(101)-oriented alpha-cristobalite SiO2 with a silanol number of 4.9 OH/nm2 (all single silanols), reaction O-AlMe(OiPr)* + NH2 → O-Al(OiPr)(CH2)* + NH3 (hydrogen abstraction by a radical; following O-H* + AlMe2(OiPr) → O-AlMe(OiPr)* + CH4; the grafted Al is bonded to one O and one OH of the surface), computational cell spanning 1.63 nm^2; transition-state theory on RPBE//r²SCAN+rVV10 (remark: not checked against measurements; a higher saddle may lie on the way; a lower path may exist; depends by tenths of an eV on whether the radical is hydrogen-bonded; depends on whether the radical takes a hydrogen bond); log10 of the rate constant of crossing the barrier in s⁻¹ (from the adsorbed state, 300 °C): 9.9; log10 of the rate constant of crossing the barrier in s⁻¹ (from the adsorbed state, 400 °C): 10.5